Calculated properties

Crystal	Symmetry	Method	Shear modulus G [GPa]	Young's modulus of elasticity [GPa]	ν	Theoretical density [g/cm³]	Bulk modulus [GPa]	Universal anisotropic index
orthorhombic Sc3AlO	Cmcm	r2SCAN	74.8	181	0.21	3.45	103	0.11